DFT results

[PBEsol] ZnCuHf [P-6m2], neutral Cu on the Hf site (Cu_{Hf}), 36-atom supercell, elemental reference states: ΔEf = 1.23 eV
[optB88-vdW] Ag2YSi2 [I4/mmm], neutral Si interstitial (Si_{i}), 25-atom supercell, elemental reference states (remark: doubtful: it includes the strain energy of another functional's geometry): ΔEf = 3.70 eV
[r2SCAN] Ag3PO4 [R3c], neutral Ag vacancy (V_{Ag}), 32-atom supercell, elemental reference states: ΔEf = 0.81 eV
[rVV10] BiSb5Se6Te3 [P1], neutral Sb vacancy (V_{Sb}) (site 1 of 5), 30-atom supercell, elemental reference states: ΔEf = 1.84 eV
[PBEsol] Y5Sc3As8 [R-3m], neutral Sc-on-Y antisite (site 2 of 3), 32-atom cell, from the pure elements: ΔEf = 0.29 eV
[vdW-DF2] SnCd3Te4 [I-42m], neutral Sn vacancy (V_{Sn}), 32-atom supercell, elemental reference states (remark: doubtful): ΔEf = 0.78 eV
[r2SCAN+SOC] AgAuZr6 [I4/mmm], neutral Au vacancy (V_{Au}), 32-atom supercell, elemental reference states (remark: doubtful: it includes the strain energy of another functional's geometry): ΔEf = 2.55 eV
[r2SCAN+rVV10] Cd4HgSSe4 [Imm2], neutral Se vacancy (site 3 of 4), 30-atom cell, from the pure elements: ΔEf = 2.91 eV
[revTPSS] Zn3Cd4S4Se3 [R3m], neutral Zn interstitial (Zn_{i}), 42-atom supercell, elemental reference states (remark: doubtful: it includes the strain energy of another functional's geometry): ΔEf = 2.25 eV
[HSE06] MgCrF6 [P312], neutral F vacancy, 24-atom cell, from the pure elements (remark: doubtful: it includes the strain energy of another functional's geometry): ΔEf = 2.42 eV
[PBEsol] LuScB2O6 [R-3], neutral Sc vacancy, 40-atom cell, from the pure elements: ΔEf = 14.34 eV
[LDA] Ir3CoSi2 [Pmc21], neutral Co-on-Ir antisite (next to 8 Ir and 5 Si), 24-atom cell, from the pure elements (remark: doubtful: it includes the strain energy of another functional's geometry): ΔEf = 0.19 eV
[PBEsol] CuAg7 [P-1], neutral Ag vacancy (V_{Ag}) (site 4 of 4), 24-atom host supercell, Cu-rich regime: ΔEf = 1.07 eV
[PBEsol] Ir3NiSi2 [P-4m2], neutral Ni vacancy, 24-atom cell, from the pure elements: ΔEf = 1.75 eV
[PBEsol] Hf4GeSi [I422], neutral Ge on the Si site (Ge_{Si}), 24-atom supercell, elemental reference states: ΔEf = 0.21 eV
[PET-MAD-S 1.6 (machine-learned potential)] SnGe7 [P-4m2], neutral Sn vacancy (V_{Sn}), 32-atom host supercell, Ge-rich regime: ΔEf = 2.48 eV
[AM05] PdRb2I2Br4 [I4/mmm], neutral I on the Br site (I_{Br}), 36-atom supercell, elemental reference states (remark: doubtful: it includes the strain energy of another functional's geometry): ΔEf = 0.35 eV
[r2SCAN] Pd2Y3 [P4/mbm], neutral Y interstitial (Y_{i}), 30-atom host supercell, Pd-rich regime (remark: doubtful: a label or description may not fit the structure that was computed): ΔEf = 3.61 eV
[PET-OMAD-S (machine-learned potential)] ZrTiN2 [I41/amd], neutral Ti-on-Zr antisite, 32-atom cell, from the pure elements: ΔEf = 0.03 eV
[PET-OMat-S+D3(BJ) (machine-learned potential)] InAl4N5 [Imm2], neutral Al vacancy (site 1 of 2), 50-atom cell, from the pure elements: ΔEf = 9.71 eV
[HSE06] Ga3In2AsSb4 [Cm], neutral Ga vacancy (V_{Ga}) (site 3 of 3), 30-atom supercell, elemental reference states (remark: doubtful: it includes the strain energy of another functional's geometry): ΔEf = 3.03 eV
[vdW-DF-cx] TaSi7C8 [Cm], neutral Si on the C site (Si_{C}) (site 2 of 8), 32-atom supercell, elemental reference states (remark: doubtful: it includes the strain energy of another functional's geometry): ΔEf = 3.85 eV
[r2SCAN] Zr [Fm-3m], neutral Zr vacancy, 27-atom cell, from the pure elements: ΔEf = 2.24 eV [observed: Zr (β (bcc), Im-3m): vacancy formation energy = 1.75 eV]
[r2SCAN-L] Ca3Mg2Au3 [P63/mcm], neutral Mg-on-Ca antisite, 32-atom cell, from the pure elements (remark: doubtful: it includes the strain energy of another functional's geometry): ΔEf = 0.54 eV